| Formula | Symmetry | Case | Theory | Result |
|---|---|---|---|---|
| orthorhombic Al1 Mn1 Sn1 | Pnma, #62 | -0.8% biaxial strain in the (001) plane | PET-OMat-S (machine-learned potential) | strain energy E_s 0.550 meV atom⁻¹; mean in-plane normal stress in the tension-positive convention -0.686 GPa |
| wurtzite gallium nitride | - | +1.2% uniaxial strain along [11-20] | PBEsol | strain energy E_s 1.401 meV atom⁻¹; applied uniaxial stress (σ > 0 for tension) 3.355 GPa |
| zinc blende ZnSe | - | +1.5% uniaxial strain along [001] | SOGGA | strain energy E_s 0.788 meV atom⁻¹; applied uniaxial stress (σ > 0 for tension) 0.746 GPa |
| BaMgS2O8 | R-3 | +2.4% biaxial strain in the (10-10) plane | SevenNet-0+D3(BJ) (machine-learned potential) | strain energy E_s 4.481 meV atom⁻¹; mean in-plane normal stress in the tension-positive convention 2.251 GPa |
| trigonal C3 Ge1 Mo1 Ti1 | P3m1, #156 | +1.6% biaxial strain in the (0001) plane, other dimensions held | PET-MAD-S 1.6 (machine-learned potential) | strain energy E_s 7.488 meV atom⁻¹; mean in-plane normal stress in the tension-positive convention 5.615 GPa |
| ScAlN2 | R-3m | -2.4% uniaxial strain along [11-20] | WC | strain energy E_s 7.708 meV atom⁻¹; applied uniaxial stress (σ > 0 for tension) -10.78 GPa |
| triclinic S1 Te1 | P1, #1 | -1% biaxial strain in the (001) plane | optPBE-vdW | strain energy E_s 0.464 meV atom⁻¹; mean in-plane normal stress in the tension-positive convention -0.210 GPa |
| orthorhombic dicalcium cuprate | Immm, #71 | -2% uniaxial strain along [100] | PET-OMat-S (machine-learned potential) | strain energy E_s 2.632 meV atom⁻¹; applied uniaxial stress (σ > 0 for tension) -3.355 GPa |
| monoclinic Ge1 Si2 Sn1 | Cc, #9 | -1% uniaxial strain along [001] | SevenNet-0 (machine-learned potential) | strain energy E_s 0.536 meV atom⁻¹; applied uniaxial stress (σ > 0 for tension) -0.712 GPa |
| monoclinic Bi1 K2 S4 Y1 | P2/m, #10 | +2.25% uniaxial strain along [100], other dimensions held | PET-OMAD-S (machine-learned potential) | strain energy E_s 3.414 meV atom⁻¹; applied uniaxial stress (σ > 0 for tension) 1.847 GPa |
| monoclinic Bi4 Cl4 O1 S1 Se2 | Cm, #8 | +4.5% uniaxial strain along [001], other dimensions held | LDA | strain energy E_s 6.481 meV atom⁻¹; applied uniaxial stress (σ > 0 for tension) 1.660 GPa |
| B3As2Sb | P3m1 | -2.25% biaxial strain in the (10-10) plane | PBEsol | strain energy E_s 15.96 meV atom⁻¹; mean in-plane normal stress in the tension-positive convention -7.692 GPa |